First-principles data

## Si(111) with a full layer of H, one on each top Si atom, etch step Br2(g) → Br (on a further H) + Br (on a further Si), with the surface's Si-Si and Si-H parted, which frees HBr (the first reaction of Br2 near the Si-Si back bond of (*Si)2SiBr2; once the site has reacted with 1 HBr), lateral cell area of 1.15 nm²
transition-state theory on r2SCAN+rVV10 results
remark: this method missed its lab check on barriers; another bond may react more easily
log10 of the rate of passing over the activation barrier in s⁻¹ per available site, gas reactant at 1 Torr, 25 °C: -5.3
log10 of the rate of passing over the activation barrier in s⁻¹ per available site, gas reactant at 1 Torr, 250 °C: -2.2
log10 of the rate of passing over the activation barrier in s⁻¹ per available site, gas reactant at 1 Torr, 600 °C: -0.5
log10 of the surface reaction rate constant in s⁻¹ at 25 °C, from the adsorbed state: -1.0
log10 of the surface reaction rate constant in s⁻¹ at 250 °C, from the adsorbed state: 4.6
log10 of the surface reaction rate constant in s⁻¹ at 600 °C, from the adsorbed state: 7.6

## hydroxylated α-cristobalite SiO$_2$(101) with 4.9 single silanols per nm², reaction O-SiMe3* + H → O-SiMe2(CH2)* + H2 (hydrogen abstraction by a radical; following O-H* + SiMe3(NMe2) → O-SiMe3* + HNMe2; the grafted Si is bonded to one O of the surface), 1.63 nm² slab cell
transition-state theory on ωB97M-V//r2SCAN+rVV10 results
remark: not checked against measurements
log10 of the gas-surface reaction rate in s⁻¹ per free site at a reactant gas pressure of 1 Torr and 100 °C: -0.4
log10 of the gas-surface reaction rate in s⁻¹ per free site at a reactant gas pressure of 1 Torr and 200 °C: 0.8
log10 of the gas-surface reaction rate in s⁻¹ per free site at a reactant gas pressure of 1 Torr and 300 °C: 1.6
log10 of the gas-surface reaction rate in s⁻¹ per free site at a reactant gas pressure of 1 Torr and 400 °C: 2.2